DFT results

ωB97M-V without VV10//ωB97X-D3(BJ) gives gaseous GaMe2(SiH3) (name: dimethyl(silyl)gallium) (remark: not checked against measurements) an average static electronic dipole polarizability of 13.3 Å3.
ωB97M-V without VV10//ωB97X-D3(BJ) predicts that gaseous Ru(O)H2 (name: dihydridooxoruthenium) (remark: not checked against measurements) has an average static electronic dipole polarizability of 6.44 Å3.
ωB97M-V without VV10//ωB97X-D3(BJ) gives gaseous In(O)Me (name: methyloxoindium) (remark: not checked against measurements) an average static electronic dipole polarizability of 7.91 Å3.
ωB97M-V without VV10//ωB97X-D3(BJ) predicts that gaseous MoO(acac)2 (name: bis(acetylacetonato)oxomolybdenum) (remark: not checked against measurements) has an average static electronic dipole polarizability of 27.0 Å3.
ωB97M-V without VV10//ωB97X-D3(BJ) predicts that gaseous CF2Cl (name: chlorodifluoromethyl radical) (remark: not checked against measurements) has an average static electronic dipole polarizability of 4.59 Å3.
ωB97M-V without VV10//ωB97X-D3(BJ) predicts that gaseous Mg(iPr-amd) (name: (N,N'-diisopropylacetamidinato)magnesium) (remark: not checked against measurements) has an average static electronic dipole polarizability of 25.7 Å3.
ωB97M-V without VV10//ωB97X-D3(BJ) predicts that gaseous Mo(allyl)(CO)2 (name: (allyl)dicarbonylmolybdenum) (remark: not checked against measurements; a ground state's spin is unsure) has an average static electronic dipole polarizability of 16.8 Å3.
ωB97M-V without VV10//ωB97X-D3(BJ) predicts that gaseous InCl2(OMe) (name: dichloro(methoxo)indium) (remark: not checked against measurements) has an average static electronic dipole polarizability of 11.8 Å3.
ωB97M-V without VV10//ωB97X-D3(BJ) gives gaseous HfF4(OMe2) (name: (dimethyl ether)tetrafluorohafnium) (remark: not checked against measurements) an average static electronic dipole polarizability of 9.85 Å3.
ωB97M-V without VV10//ωB97X-D3(BJ) gives gaseous Ta(CF3)Cl4 (name: tetrachloro(trifluoromethyl)tantalum) (remark: not checked against measurements) an average static electronic dipole polarizability of 17.3 Å3.
ωB97M-V without VV10//ωB97X-D3(BJ) gives gaseous GaMe3(NCMe) (name: (acetonitrile)trimethylgallium) (remark: not checked against measurements) an average static electronic dipole polarizability of 15.1 Å3.
ωB97M-V without VV10//ωB97X-D3(BJ) predicts that gaseous Ni(CO)3(py) (name: tricarbonyl(pyridine)nickel) (remark: not checked against measurements) has an average static electronic dipole polarizability of 20.6 Å3.